crystal	space group	system	functional	remark	surface energy σ [J/m2]
Ir5Rh4	Immm	(001) surface, 5.7 Å film	MACE-MPA-0 (machine-learned potential)	-	2.8
(1 0 0)-oriented Nb₅Sn surface	Cmmm	6.9 Å film	AM05	doubtful: it includes the strain energy of another functional's geometry	2.3